DFT results

An O atom (of a hydroxyl; neighbours Ga at 1.86 Å (which has 5 O), In at 2.17 Å (6 O); H at 1.035 Å; 1.03 Å from the defect) at interstitial H (charge +1; as a hydroxyl; nearest metals Ga at 2.3 Å, Zn at 2.6 Å, In at 2.8 Å, In at 2.9 Å and In at 3.0 Å) in amorphous InGaZnO4 was studied in HSE06 on r²SCAN geometries (remark: such values missed their lab check; a learned potential made the glass; includes a lasting rearrangement of the glass; the sign means little, as η is near 1), where its quadrupole coupling C_Q of ¹⁷O equals 3.80 MHz and its field-gradient asymmetry η equals 0.80.